First-principles data

Compound  Symmetry  Case  Method  Calculated band gap [eV]
GaAl$_{2}$P$_{3}$  #9  -  HSE06  2.26
hexagonal Pd2Ge  P-62m  no spin  r2SCAN  0.00